With PBEsol+DMFT, we obtain for CaLaCo4 in #216 a largest screened d-shell local moment in the paramagnetic phase of 0.521 μB and a maximum equal-time d-shell moment of 1.496 μB.
With r²SCAN-L, we obtain for a (010) slab of RbGeF2Cl in #11 (12.0 Å thick film) a conduction band minimum below the vacuum level of 2.14 eV.
Calculations on Ba3Au3In6SiGe2 in #42 with DFT-PBEsol yield an enthalpy of formation of -0.53 eV atom⁻¹.
With DFT-PBEsol, we obtain for a neutral vacancy on the aluminum sublattice (site 2 of 3) in InAl5P6 in #21 (24-atom supercell, elemental reference states) (remark: doubtful: the cell, or its vacuum, may be too small for this result) a formation energy E_f of 3.96 eV.